DFT results

Q: What does HSE06 give for AgCrUS4 in Imma?
A: The calculated band gap is 1.05 eV.

Q: What does r2SCAN+rVV10 give for TlPu2Cl6 in P-31m?
A: The calculated band gap is 0.00 eV.

Task: estimate the HSE06 result for MnCo3Si4 in R3.
Answer: calculated band gap 0.00 eV

Task: estimate the r²SCAN result for Pd4Cu3Sn in P4/mmm.
Answer: calculated band gap 0.00 eV

Q: What does HSE06 give for ZnNpBr6 in P-31m?
A: The calculated band gap is 2.81 eV.

Task: estimate the r2SCAN+rVV10 result for KSr3Br7 in C2/m.
Answer: calculated band gap 4.44 eV

Task: estimate the HSE06 result for K2InCl3 in Pmmn.
Answer: calculated band gap 3.82 eV

Task: estimate the HSE06 result for BaCuCrSe3 in Cmcm.
Answer: calculated band gap 0.24 eV

Q: What does HSE06 give for Sr4NiRu3O12 in Im-3m?
A: The calculated band gap is 0.00 eV.

Task: estimate the r²SCAN result for ErCuSb2 in P4/nmm (remark: 4f levels left out).
Answer: calculated band gap 0.00 eV

Q: What does HSE06 give for LiAgTeCl6 in P-31c?
A: The calculated band gap is 3.07 eV.

Task: estimate the r²SCAN result for ZrRhIrZn in F-43m.
Answer: calculated band gap 0.00 eV